According to r²SCAN+rVV10 with HSE06 band edges, P4/nmm BaHI(001) on Ia-3 Sc2O3(100) has a band offset VBM(BaHI) − VBM(Sc2O3) of 1.63 eV and a band offset CBM(BaHI) − CBM(Sc2O3) of -0.562 eV.
At the r²SCAN+rVV10 level, cubic ZnS(110) on orthorhombic CaTiO3(100) shows an interfacial work of separation of 1.12 J/m2, a shortest film–substrate distance of 2.01 Å and an interface dipole of 1.47 eV.
According to r²SCAN+rVV10 with HSE06 band edges, Pnma ThSe2(001) on P4/nmm NaMgAs(001), fit 2 has a band offset VBM(ThSe2) − VBM(NaMgAs) of -0.182 eV and a band offset CBM(ThSe2) − CBM(NaMgAs) of -0.886 eV.
At the r²SCAN+rVV10 with HSE06 band edges level, the cubic CdTe(110)/tetragonal BaSrTi2O6(100) [perovskite (110)] heterojunction shows a band offset VBM(CdTe) − VBM(BaSrTi2O6) of 2.32 eV and a band offset CBM(CdTe) − CBM(BaSrTi2O6) of 0.304 eV.
At the r²SCAN+rVV10 level, B1 MgO(100) on rhombohedral Bi2GeTe4(0001) shows an interfacial work of separation of 0.318 J/m2, a shortest film–substrate distance of 3.37 Å and an interface dipole of -0.406 eV.
According to r²SCAN, the (103) facet of PrNi2Ge2 [I4/mmm] (non-spin-polarized) has a work function φ of 3.97 eV.
According to r²SCAN+rVV10 with HSE06 band edges, Pmc21 ScAlN2(110) [wurtzite (10-10)] on Fm-3m SrF2(110), fit 2 has a band offset VBM(ScAlN2) − VBM(SrF2) of 5.01 eV and a band offset CBM(ScAlN2) − CBM(SrF2) of 0.153 eV.
At the r²SCAN+rVV10 level, P213 CoSi(100) on I-42d AgAlSe2(101) (remark: this method failed a lab check: work of separation) shows an interfacial work of separation of 1.29 J/m2.
According to r²SCAN+rVV10 with HSE06 band edges, Fm-3m HgF2(111) on Fd-3m Si(111) has a band offset VBM(HgF2) − VBM(Si) of -1.54 eV and a band offset CBM(HgF2) − CBM(Si) of -0.175 eV.
According to r²SCAN, the (100) facet of Heusler Cu2HfAl has a γ_surf of 2.10 J/m2.
At the r²SCAN+rVV10 with HSE06 band edges level, the cubic CsH(100)/cubic BaSnO3(110) heterojunction, fit 2 shows a band offset VBM(CsH) − VBM(BaSnO3) of 2.23 eV and a band offset CBM(CsH) − CBM(BaSnO3) of 2.86 eV.
At the HSE06 + SOC level, the CdSSe (Se content 81.25%)/In0.8125Al0.1875P0.75Sb0.25 heterojunction (substrate: GaSb(110)) shows a band offset VBM(CdS0.1875Se0.8125) − VBM(In0.8125Al0.1875P0.75Sb0.25) of -0.881 eV, a calculated band gap of CdS0.1875Se0.8125 of 1.44 eV and a calculated band gap of In0.8125Al0.1875P0.75Sb0.25 of 0.748 eV.
According to r²SCAN+rVV10, Fd-3m Si(100) on I41/a CaWO4(001) has an interfacial work of separation of 0.869 J/m2, a shortest film–substrate distance of 1.78 Å and an interface dipole of 1.63 eV.
According to r²SCAN, the (112) facet of Y2Si [I4/mmm] has a γ_surf of 1.03 J/m2.
According to r²SCAN with HSE06 band edges, AlGaAs2(001) covered by TiSi (remark: this method failed a lab check: a barrier's change between two contacts on one III–V crystal; this method failed a lab check: a barrier's change between two nitrides or other such compounds on Si or Ge) has an electron barrier height of 0.702 eV and a hole barrier height of 1.04 eV.
At the r²SCAN+rVV10 level, cubic SrMg(100) on inverse perovskite Ti3AlN(100) shows an interfacial work of separation of 1.98 J/m2, a shortest film–substrate distance of 2.91 Å and a Φ(SrMg) − Φ(Ti3AlN) of -0.700 eV.
According to r²SCAN+rVV10 with HSE06 band edges, the monoclinic ScNbO4(110)/cubic HfO2(110) heterojunction has a band offset VBM(ScNbO4) − VBM(HfO2) of -0.651 eV and a band offset CBM(ScNbO4) − CBM(HfO2) of -0.946 eV.
According to r²SCAN with HSE06 band edges, Cd2SeTe(110) covered by Y (remark: this method failed a lab check: a barrier's change between two contacts on one III–V crystal; this method failed a lab check: a barrier's change between two nitrides or other such compounds on Si or Ge) has an electron barrier height of -0.398 eV and a hole barrier height of 1.49 eV.
At the r²SCAN+rVV10 level, Cmcm TaB(010) on R-3m TlSbTe2(10-14) (remark: this method failed a lab check: work of separation) shows an interfacial work of separation of 2.80 J/m2.
According to r²SCAN+rVV10, Pb(111) on Ta2C(01−12) (anti-CdI2 structure) has an interfacial work of separation of 2.31 J/m2, an effective work of adhesion min(W_sep, 2γ_metal) of 0.931 J/m2, a Young contact angle θY of 0 deg and an interfacial distance of 1.97 Å.
According to r²SCAN+rVV10, Cu3Au-type HfIr3(100) on wurtzite-stannite Cu2MgSiS4(010) (remark: this method failed a lab check: work of separation) has an interfacial work of separation of 1.90 J/m2.
At the HSE06 with r²SCAN's spin-orbit shift level, a vertical ZrSe2/GaSe heterostructure of monolayers shows a calculated band gap of GaSe of 2.98 eV and a calculated band gap of ZrSe2 of 1.08 eV.
At the r²SCAN+rVV10 level, P-6m2 WC(10-10) on Pbam PbZrO3(001) shows a shortest film–substrate distance of 2.22 Å and an interface dipole of 1.55 eV.
At the r²SCAN+rVV10 with HSE06 band edges level, tetragonal ZnSiAs2(110) with a cubic YPd3(100) overlayer, fit 2 (remark: this method failed a lab check: a barrier's change between two metals on one substrate) shows an electron barrier height of 0.980 eV and a hole barrier height of 0.714 eV.